Computed values

When CsCl-type TiRu (r2SCAN-optimized geometry) is calculated with DFT (PBEsol), the ballistic-limit conductance per cross-sectional area, current crossing the (001) plane is 0.495 ×10¹⁵ S/m², the ballistic-limit conductance per cross-sectional area, current crossing the (110) plane is 0.489 ×10¹⁵ S/m² and the ballistic-limit conductance per cross-sectional area, current crossing the (111) plane is 0.493 ×10¹⁵ S/m².
When an adlayer of HfCp on Si-terminated HfSi(210) (axes b < c < a) (periodic surface cell of 1.07 square nanometres) is calculated with RPBE//rev-vdW-DF2 (remark: not checked against measurements), the mean energy of formation per adsorbate from Hf(s), CH4(g) and H2(g) at 0.9 per nm² is 5.72 eV, the mean energy of formation per adsorbate from Hf(s), CH4(g) and H2(g) at 2.8 per nm² is 5.64 eV, the mean energy of formation per adsorbate from Hf(s), CH4(g) and H2(g) at 3.7 per nm² is 5.88 eV and the mean energy of formation per adsorbate from Hf(s), CH4(g) and H2(g) at 4.7 per nm² is 6.45 eV.
We ran RPBE ΔSCF on r2SCAN+rVV10 geometries on a C atom (in C3H7Cl2Si; bonded to 2 H, C and Si) of reacted Si(nPr)Cl3 (split into C3H7Cl2Si (on Cu) and Cl (on Cu)) on clean Cu(111) (1.14 nm⁻² coverage) (remark: its lab check passed, but had no case like this; other products may be lower) and found that its C 1s core-electron binding energy (CEBE) from EF on a scale anchored to one measured line is 283.92 eV.
We ran DFT (PBEsol) on the band of the bend of SiH bonded to three Si (10 modes per cell) at the reacting site before the step Si-H* + Hf(NEtMe)4 → Si-Hf(NEtMe)3* + HNEtMe on H–Si(111) (one Si–H bond per surface Si) (slab model with a cell area of 1.2 nm²) (remark: not checked against measurements; rough, from few k-points) and found that its absolute IR intensity A per cell (E ∥ surface, both directions summed) is 3100 km/mol.